Formula; Symmetry; Theory; Result
NbRh₂B₂; Imm2; r2SCAN; rms Fermi velocity 3.74 10⁵ m/s
Ta₆Cu₄Ga₃; P2₁2₁2₁; r2SCAN; rms Fermi velocity 1.36 10⁵ m/s
Mn₂AgAu; I4/mmm; r2SCAN; rms Fermi velocity 7.07 10⁵ m/s
D03 Fe₃Ge; -; r2SCAN; "rms Fermi velocity 5.01 10⁵ m/s; difference in squared plasma frequency (majority spin minus minority spin) 26.3 eV²"